β-Ga2O3 (C2/m), Be on Ga's site next to Sn on Ga's site, charge 0, on the Ga site with 4 O at 1.84 to 1.87 Å and the Ga site with 6 O at 1.94 to 2.08 Å, atom: Be with 4 O at 1.62 to 1.91 Å, part of the defect by r2SCAN ΔSCF (remark: such values missed their lab check, which had only other elements; functionals differ on Be's initial-state shifts) -> initial-state contribution to the Be 1s core-level shift relative to substitutional Be on the Ga site in charge state -1 0.26 eV, core-hole screening contribution to the Be 1s binding-energy shift with respect to substitutional Be_Ga with charge -1 0.07 eV
a Si vacancy with added H near the interface of amorphous SiO2 on amorphous InGaZnO4, 1.8 Å into the amorphous SiO2 from interface 1 by HISS (remark: one site in one model; includes a wider rearrangement of the stack; a broken-symmetry spin state; not checked against measurements) -> E<sub>bind</sub> of H (isolated-atom reference, positive = stable against loss of the atom), same charge +2 with and without the atom 4.20 eV
the gas-phase dissociative electron attachment e⁻ + W(C2Me2)(CO)5 → W(C2Me2)(CO)4⁻ + CO, C2Me2: 2-butyne by ωB97M-V//ωB97X-D3(BJ) (remark: not checked against measurements) -> 0 K thermochemical limit for the reaction -0.17 eV
bixbyite In2O3 (Ia-3), Sn on In's site next to Zn on In's site, charge +1, spin 1/2, on the In site with 6 O at a mean 2.19 Å and the In site with 6 O at a mean 2.19 Å, about C1 symmetry, nucleus: Sn with 6 O at 2.06 to 2.14 Å, part of the defect, 5.67 Å from the atom with the most spin by DD-PBE0 on HSE06 geometries (remark: a lower, rearranged state exists) -> Voronoi spin population of the atom 0.000 electrons
gas-phase reaction TiCl<sub>3</sub>(hmds) + e⁻ → TiCl<sub>3</sub> + hmds⁻, hmds: bis(trimethylsilyl)amido by PBE0-D3(BJ)//ωB97X-D3(BJ) (remark: not checked against measurements) -> 0 K thermochemical limit for the reaction 1.24 eV
(2×1)-reconstructed Si(100) carrying one F on every dimer atom, etch step Cl(g) → Cl (on its neighbour Si), with none of the surface's bonds parted (the first reaction of Cl• near the Si-Si back bond of (*Si)2SiF2; once the site has reacted with 1 F2), surface unit cell of 1.18 nm² by r2SCAN+rVV10 (remark: its electronic state is in doubt; the etchant has already bound at the start; the saddle may be that of another motion) -> Si-Cl separation at the saddle point (bond formed in the reaction) 2.57 Å, lower bound on ν‡, the imaginary frequency at the saddle point 141 cm-1
amorphous In-Ga oxide (In:Ga = 1:5), In atom (bonded to 6 O; 3.95 Å from the defect) at an O vacancy (charge +2; the missing O was bonded to 3 Ga; nearest metals Ga at 1.6 Å, Ga at 2.0 Å, Ga at 2.1 Å, In at 2.9 Å and Ga at 3.6 Å) by DFT (r2SCAN) (remark: such values missed their lab check, which had only other elements; a learned potential made the glass) -> indium-115 quadrupolar coupling C_Q 207 MHz, η (EFG) 0.56
AlN (aluminum nitride), point defect Re<sub>Al</sub>, charge -1, spin 5/2, about C3v symmetry, nucleus: Al with 4 N at 1.89 Å, 5.14 Å from the atom with the most spin by r2SCAN on HSE06 geometries (remark: the isotropic part lacks core polarization) -> isotropic hyperfine parameter a for ²⁷Al 2.58 MHz, axial part b of the aluminum-27 hyperfine interaction (A∥ = A<sub>iso</sub> + 2b) 0.28 MHz
non-crystalline Al<sub>2</sub>O<sub>3</sub> layer over a non-crystalline InGaZnO<sub>4</sub> underlayer, Al atom (bonded to 4 O at 1.71 to 1.78 Å; 4.9 Å from the defect's centre; 0.9 Å into the amorphous Al2O3 from the interface) at an O vacancy with added H (charge +3; 2.1 Å into the amorphous InGaZnO4 from the interface) in a stack by HSE06 ΔSCF (remark: atoms' shifts narrowly missed their lab check; one small model of the interface; includes a wider rearrangement of the stack; an unsure alignment; atoms move off their sites; the passivant doesn't stay bonded at the defect; the frozen core made Al's shifts 12% off in test molecules) -> E<sub>B</sub>(Al 2p, with defect) − E<sub>B</sub>(Al 2p, same atom without defect) 0.43 eV
B–O bond scission by HF(aq) in the B(OH)<sub>2</sub>-OSi(OH)<sub>3</sub> cluster model of borosilicate glass, extra explicit waters: 2, etchant: 1 M, mechanism: associative by r2SCAN-D4/SMD//B3LYP-D4 (remark: this method missed its lab check) -> ΔG(separated reactants → reactant complex) at 25 °C 11.3 kJ/mol, ΔG<sub>TS1</sub> referenced to the separate reactants (B–F bond making and H transfer, T = 25 °C) 46.9 kJ/mol, Gibbs energy change from the separated reactants to the first intermediate (adduct) at 25 °C 16.9 kJ/mol, Gibbs free energy of the second intermediate (adduct) relative to the separated reactants at 25 °C 28.7 kJ/mol, Gibbs free energy of TS3 (B-O bond cleavage) relative to the separated reactants at 25 °C 38.3 kJ/mol, ΔG(separated reactants → product complex) at 25 °C 8.0 kJ/mol
short-circuited ZrN(111)/Zn<sub>0.67</sub>Mg<sub>0.33</sub>O(0001)/ZrN(111) capacitor with a wurtzite film and N-terminated electrodes, 8-cation-plane alloy film, zigzag-chain minority-cation order, ZrN (rock salt) strained to match, abrupt contacts, single-domain state, planes indexed from the contact P points away from by r2SCAN+rVV10 (remark: not checked against measurements; an electrode reconstructed) -> DOS(E<sub>F</sub>) of cation plane 7 0.00025 per eV per cation, DOS(E<sub>F</sub>) of cation plane 8 0.0021 per eV per cation
OsAl (Pm-3m, #221), Ar<sub>i</sub> diffusion by r2SCAN+rVV10 on rescaled r2SCAN geometries (remark: not checked against measurements; the small cell strains the interstitial, raising its energy; the small cell strains the saddle, raising its energy) -> migration energy for three-dimensional diffusion excluding zero-point energy 0.46 eV, E<sub>m</sub> for 3D diffusion (incl. r2SCAN ZPE) 0.45 eV